Simulation summary

## amorphous SiO2 with 1.4 free OH per nm², etch step (*O)SiF3 + HCl(g) → *OH + SiClF3(g) (HCl breaking the last Si-O back bond; once the site has reacted with 2 HF), at the Si that starts bonded to F at 1.56, F at 1.57, F at 1.58 and O at 1.59 Å, whose 1.59 Å bond breaks, 1.45 nm² cell
transition-state theory on HSE06-D3(BJ)//r2SCAN+rVV10 with a ωB97M-V cluster correction results
remark: r2SCAN+rVV10 missed its lab check on barriers; one patch of a glass that a learned potential made; one site of one small amorphous model; the surface is metastable, as it has a lower form
common logarithm of the rate in s⁻¹ per empty site for crossing the barrier from the gas at 1 Torr and 25 °C: -16.0
common logarithm of the rate in s⁻¹ per empty site for crossing the barrier from the gas at 1 Torr and 250 °C: -8.3
common logarithm of the rate in s⁻¹ per empty site for crossing the barrier from the gas at 1 Torr and 600 °C: -4.2
log10 of the rate constant in s⁻¹ for reaction from the adsorbed state at 25 °C: -11.9
log10 of the rate constant in s⁻¹ for reaction from the adsorbed state at 250 °C: -1.8
log10 of the rate constant in s⁻¹ for reaction from the adsorbed state at 600 °C: 3.5